Computed values

Calculations on GaAsO4 (C2221) with DFT (r2SCAN) yield a bulk modulus of 19 GPa. With r2SCAN+rVV10, we obtain for C6H15Cl3N3Sc (P21/m) a shear modulus of 4.1 GPa, a Young's modulus of 10.7 GPa, a Poisson ratio of 0.32, a density of 1.52 g/cm³, a hydrostatic bulk modulus of 9.8 GPa and a universal anisotropy index of 6.0. Calculations on Bi4Ti3O12 (Aea2) with DFT (r2SCAN) yield an electron effective mass of 1.40 m_e. Calculations on stishovite (silica) (P4$_{2}$/mnm, tetragonal) with DFT (r2SCAN) yield a mean Bader charge (Si) of 3.35 e and a mean Bader charge (O) of -1.67 e. With r2SCAN+rVV10, we obtain for SrNiSb (P63/mmc) a site moments (Ni) of 0.23 μB. With DFT (r2SCAN), we obtain for ErZn2 (Imma) a shear modulus of 49.0 GPa, a Young's modulus of 121 GPa, a Poisson ratio of 0.24, a density of 8.66 g/cm³, a hydrostatic bulk modulus of 77.4 GPa and a universal anisotropy index of 0.17. With DFT (r2SCAN), we obtain for AcGeRuO$_{6}$ (P$\bar{3}$1c, trigonal) a quadrupole coupling size (O) of 3.48 MHz and a highest NQR line (O) of 0.936 MHz. With DFT (r2SCAN), we obtain for FeIr$_{3}$ (Pmmm, orthorhombic) a resistivity times mean free path along worst axis of 13.7 ×10⁻¹⁶ Ω m². Calculations on Cu$_{2}$InSe$_{3}$ (Cc, monoclinic) with DFT (r2SCAN) yield a plasma frequency of 2.65 eV, a rms Fermi velocity of 3.60 ×10⁵ m/s, a resistivity times mean free path of 27.1 ×10⁻¹⁶ Ω m², a lowest plasma frequency of 2.32 eV, a highest plasma frequency of 3.06 eV and a resistivity times mean free path along best axis of 20.4 ×10⁻¹⁶ Ω m². Calculations on FeNbS$_{5}$ (P2$_{1}$/m, monoclinic) with r2SCAN+rVV10 yield a plasma frequency of 1.44 eV, a rms Fermi velocity of 2.65 ×10⁵ m/s, a resistivity times mean free path of 70.2 ×10⁻¹⁶ Ω m², a lowest plasma frequency of 0.28 eV, a highest plasma frequency of 2.37 eV and a resistivity times mean free path along best axis of 27.0 ×10⁻¹⁶ Ω m². With DFT (r2SCAN), we obtain for La$_{5}$Ir$_{2}$Pt$_{2}$ (Cmce, orthorhombic) a mean Bader charge (La) of 1.39 e, a mean Bader charge (Ir) of -1.77 e and a mean Bader charge (Pt) of -1.70 e. With DFT (r2SCAN), we obtain for KLaO$_{2}$ (P6$_{3}$/mmc, hexagonal) an electron density of states mass of 2.2 m_e, an effective density of conduction states at 300 K of 8.2e+19 per cm³, a distance to the next conduction band of 0.45 eV, a hole mass of 2.9 m_e, a hole density of states mass of 4.8 m_e and an effective density of valence states at 300 K of 2.6e+20 per cm³. Calculations on Ag$_{3}$PtI$_{2}$Cl$_{6}$ (C2/m, monoclinic) with r2SCAN+rVV10 yield a nearest neighbours (Pt–Cl) of 2.33 Å, a nearest neighbours (Ag–I) of 2.77 Å and a nearest neighbours (Ag–Cl) of 2.78 Å. Calculations on BaAuScTe$_{3}$ (Pnma, orthorhombic) with r2SCAN+rVV10 yield an electrons per atom (filled shells, Te 5s) of 1.8, a band centre from the valence band top (filled shells, Te 5s) of -11.30 eV, an electrons per atom (filled shells, Te 5p) of 4.9 and a band centre from the valence band top (filled shells, Te 5p) of -2.80 eV. With r2SCAN+rVV10, we obtain for CsPb$_{2}$F$_{5}$ (I4/mmm, tetragonal) a theoretical least direct gap of 4.07 eV and a theoretical band gap with spin-orbit coupling of 3.58 eV. Calculations on pentanickel tetraphosphide (P6$_{3}$mc, hexagonal) with DFT (r2SCAN) yield a plasma frequency of 2.47 eV, a rms Fermi velocity of 3.14 ×10⁵ m/s, a resistivity times mean free path of 26.5 ×10⁻¹⁶ Ω m², a lowest plasma frequency of 2.22 eV, a highest plasma frequency of 2.90 eV and a resistivity times mean free path along best axis of 19.8 ×10⁻¹⁶ Ω m².